Computed values

a-Hf2Si2O5N2, reaction Hf-N + NH3 → Hf-NH2 + H-N of one molecule with one Hf-N bond, at one 2.01 Å bond picked for a low transition state and for a low product, with the attacked Hf bonded to 4 O and 2 N, and the leaving N to 2 Si and 1 Hf at angles of 121° and 138° to the bond, at the transition state; r2SCAN+rVV10 (remark: a learned potential made the glass; other bonds change too; the attacked bond doesn't fully break; a higher saddle may lie on the way); partial charge of the attacked hafnium from Bader analysis: 2.60 e; Bader charge of the leaving nitrogen: -1.97 e; Bader charge on the N atom of the molecule: -1.40 e; AIM charge on the hydrogen atom being transferred: 0.44 e
amorphous In2O3, In atom (neighbours O at 2.12, 2.13, 2.14, 2.15 and 2.25 Å; nearest metal In at 3.23 Å; 2.0 Å from the defect) at an O vacancy (charge +2; the missing O was bonded to 4 In; nearest metals In at 2.0 Å, In at 2.4 Å, In at 2.5 Å, In at 2.7 Å and In at 3.2 Å); LAK on r2SCAN geometries (remark: such values missed their lab check, which had only other elements; a learned potential made the glass; includes a lasting rearrangement of the glass); nuclear quadrupole interaction constant C_Q(¹¹⁵In): -190 MHz; EFG tensor asymmetry: 0.87
the gas-phase dissociative ionization e⁻ + OsO2Cl → OsOCl⁺ + O + 2 e⁻; r2SCAN-D4//ωB97X-D3(BJ) (remark: not checked against measurements; a ground state's spin is unsure); thermochemical threshold Eth(0 K): 15.52 eV
β-ZrF4(100) slab, reaction Zr* + 4 F* + 4 Zn(C2H5)2(g) → Zr vacancy + Zr(C2H5)4(g) + 4 ZnF(C2H5)(g) at a top Zr atom (originally bonded to 6 F), 1.54 nm² surface cell; rev-vdW-DF2//r2SCAN+rVV10 (remark: r2SCAN+rVV10 missed its lab check on which materials etch); overall reaction energy per atom removed: 7.59 eV
the reaction Ru(C6H6)(chd)* → Ru(cyclo[CH2CHCHCHCHCH])(C6H6)* + H* on Ru(0001) precovered with 3.8 NH per nm², 1.59 nm² cell, chd: 1,3-cyclohexadiene; optB88-vdW//rev-vdW-DF2 (remark: the same calculation in rev-vdW-DF2 missed its lab check on clean surfaces' barriers; any barrier to entering the layer is left out); Ea,app (from the gas-phase reactant): -0.02 eV
an isolated pair of neutral H and K atoms, lowest electronic state found, relative to the separate atoms; scalar-relativistic MP2 (remark: not checked against measurements; less sure, as one determinant describes the pair poorly); two-body interaction energy at 0.25 Å separation: 335.7 eV
SiC (silicon carbide) in P6_3mc, interstitial nickel at the basal 30° Shockley partial with an silicon core, 4H polytype, Burgers vector 1/3⟨1-100⟩, line along ⟨11-20⟩, glide plane (0001), core structure: glide set, with its core atoms paired along the line, one defect per 12.3 Å of line; HSE06 on r2SCAN geometries (remark: the same calculation in r2SCAN missed its lab check in Si); binding energy to the dislocation (positive = attractive) at a Fermi level 0.72 eV above the VBM: 2.21 eV; binding energy to the dislocation (positive = attractive) at a Fermi level 2.96 eV above the VBM: 1.17 eV
amorphous indium gallium zinc oxide with an atomic ratio of In:Ga:Zn = 1:1:4, O atom (neighbours Ga at 1.83 Å (which has 3 O), Zn at 1.90 Å (4 O), Zn at 2.02 Å (5 O); 2.44 Å from the defect) at an O vacancy holding one H (charge -1; as H on metal; the missing O was bonded to 2 Ga and 1 Zn; nearest metals Ga at 1.8 Å, Zn at 1.9 Å, Ga at 2.7 Å, Ga at 3.1 Å and Ga at 3.4 Å); LAK ΔSCF on r2SCAN geometries (remark: not checked against measurements; a learned potential made the glass; it may ionize in a larger cell; metals trap two of the electrons, and in HSE06 such forms are almost never as stable as charge +1; without the cell's charged background, about 0.2 eV higher per unit of positive charge); O 1s core-level shift (CLS) from the mean O binding energy in the pristine film: -1.01 eV
SiBr2 adsorbed on Si-terminated ZrSi2(021) (axes c < a < b); detailed balance with unit sticking on r2SCAN+rVV10//rev-vdW-DF2 (remark: the same calculation in rev-vdW-DF2 missed its lab check on binding energies; some starts fell apart, so it may be short-lived); log₁₀ of the desorption rate coefficient in s⁻¹ at 200 °C: -11.6; log₁₀ of the desorption rate coefficient in s⁻¹ at 300 °C: -6.6; log₁₀ of the desorption rate coefficient in s⁻¹ at 400 °C: -3.2
a-Si3N4 with 4.3 NH2/nm² and 4.3 NH/nm², bis(ethylcyclopentadienyl)ruthenium adsorbed on a full inhibitor layer of butylamine (bound by BuNH2 → C4H11N*; 1.7 per nm²), less one molecule per cell,, 1.16 nm² supercell; r2SCAN+rVV10 (remark: one patch of a glass that a learned potential made; the slab has a lower form); closest approach of the molecule's H to any surface Si atom: 2.73 Å; precursor Ru height above the top non-hydrogen atom of the undisturbed layer: 0.5 Å; net molecular charge in the adsorbed state (Bader partitioning): -0.01 e
gas-phase dissociative electron attachment e⁻ + ZnCpCl → ZnCp + Cl⁻; PBE0-D3(BJ)//ωB97X-D3(BJ) (remark: not checked against measurements); thermochemical threshold Eth(0 K): 0.80 eV
heavily In-doped 4H-SiC (P6_3mc) with 2.78% substitution on the C sublattice (1.3×10²¹ cm⁻³), neutral dopant in a periodic supercell, hexagonal site with 4 Si neighbors, undoped r2SCAN lattice parameters, 3m site symmetry, without SOC; TASK on r2SCAN geometries (remark: not checked against measurements; another form is close in energy, and other methods may prefer it); calculated mean energy of the minority-spin In p level in the gap (above the valence band edge): 1.76 eV; calculated bottom of the minority-spin In p level in the gap (above the valence band edge): 1.24 eV; calculated top of the minority-spin In p level in the gap (above the valence band edge): 2.51 eV; filling of the minority-spin In p level in the gap: 72 %; share on In of the minority-spin In p level in the gap: 32 %
the reaction CH3CH(CH3)NCHCHNC(CH2)CH3* → CH3CH(CH3)NCHCHNC(CH)CH3* + H* on Al/Co-terminated CoAl(110); rev-vdW-DF2 (remark: the program warned about an electronic state); carbon-hydrogen distance in the activated complex (bond being broken): 1.67 Å; ν_imag of the transition state (magnitude, slab frozen): 716 cm⁻¹; net charge on the adsorbate at the saddle point (Bader partitioning): -1.95 e; zero-point energy contribution to the forward activation barrier: -0.12 eV
Ti substituting for Ru at the Σ3 (111)[1-10] symmetric tilt grain boundary in CsCl-type RuAl, 3.24 solute atoms per nm²; r2SCAN; shortest titanium-ruthenium distance: 2.24 Å; shortest titanium-aluminum distance: 2.68 Å; Bader partial charge on the Ti solute: 1.17 e; dilation normal to the GB plane relative to the clean GB: 0.05 Å
gas-phase reaction Zr(NMe2)4(SMe2) → Zr(NMe2)4 + Me2S; ωB97M-V//PBE0-D3(BJ) (remark: not checked against measurements); bond dissociation enthalpy at 298 K: 42.5 kJ mol⁻¹; reaction Gibbs free energy at 298 K and 1 bar: -10 kJ mol⁻¹; reaction Gibbs free energy at 500 K and 1 bar: -47 kJ mol⁻¹; reaction Gibbs free energy at 700 K and 1 bar: -82 kJ mol⁻¹
the reaction Rh(CH2CHCH)(CO)2* → Rh(CO)2* + CH2CHCH* on Si-terminated MnP-type RhSi(011) (axes b < a < c); optB88-vdW//rev-vdW-DF2 (remark: this method puts whole depositions too far uphill); reaction energy with each species adsorbed separately: -0.40 eV
Sb2Te3 in R-3m, cleavage on the (0001) plane, tetradymite structure, cut between atomic planes 2.98 Å apart, with Te outermost on both sides; r2SCAN+rVV10; longitudinal elastic constant normal to the plane: 33 GPa
slab model of the orthorhombic Pca21 HfO2 (111) surface (free-standing, 8 cation layers), polar direction c, at the film's own equilibrium in-plane lattice, areas of the bulk-truncated cell, no surface passivation; one-shot HSE06 on r2SCAN+rVV10 orbitals and geometries (remark: not checked against measurements; includes the effect of the field from its faces' net charge); slab energy in excess of the bulk crystal divided by the total area of both surfaces: 1.445 J m⁻²; total energy relative to the bulk m-phase (P21/c): 325.0 meV per cation
pre-reactive complex for the protonolysis reaction AlH(CH3)2 + CH3OH → AlH(CH3O)(CH3) + CH4 in the gas phase, 2S+1 = 1; PBE0-D3(BJ)//ωB97X-D3(BJ) (remark: not checked against measurements); ΔH(298 K) relative to separated reactants: -80.7 kJ mol⁻¹
surface reaction cyclo[CCCCHCH(O)CH](ads) → cyclo[CCCCCH(O)CH](ads) + H(ads) on Mo(110); r2SCAN+rVV10//rev-vdW-DF2 (remark: not checked against measurements); reaction energy with each species adsorbed separately: -0.27 eV
ZrCo3B2 in P6/mmm, r²SCAN geometry; PBEsol + Boltzmann transport with a constant mean free path (remark: the same calculation in r2SCAN missed its lab check; the lattice has imaginary phonons at 295 K in one or more functionals; the mean Hall coefficient's sign depends on the scattering that is assumed; so anisotropic that a polycrystal's value can lie far from the mean); ordinary Hall effect (OHE) coefficient in a weak a-axis magnetic field at 295 K (negative for electrons): 0.669 ×10⁻¹⁰ m³/C; low-field ordinary Hall coefficient RH at 295 K for B ∥ c: -3.05 ×10⁻¹⁰ m³/C; low-field ordinary Hall constant at 295 K, averaged over field directions (positive if hole-like): -0.569 ×10⁻¹⁰ m³/C
substitutional Sn at a lattice site 4.0 Å below the ferromagnetic Ni(111) surface; rev-vdW-DF2; height h of Sn above the top atoms of the bare surface: -3.95 Å; displacement Δr of Sn from its nominal lattice site: 0.06 Å; shortest Sn–Ni distance: 2.52 Å; Bader charge on Sn: 0.59 e; change in the slab's magnetic moment: -2.6 μB; greatest distance moved by a host atom: 0.16 Å
gaseous Hf(NEt2)3⁺, rearranged, cation of: tris(diethylamido)hafnium; ωB97M-V//ωB97X-D3(BJ); ground-state spin multiplicity (2S + 1): 1
silicon (100) surface, 2×1 dimer reconstruction, with one hydrogen atom on each dimer atom, reaction Si-H* + SiH3Me → Si-SiH2Me* + H2 (SiH3Me = methylsilane), 1.18 nm² supercell, gas pressure 10 Pa; transition-state theory on optB88-vdW//r2SCAN+rVV10 (remark: r2SCAN+rVV10 missed its lab check on sticking probabilities; with estimated vibrations); log10 k_fwd (k_fwd in s⁻¹, adsorbed reactant) at 250 °C: -9.4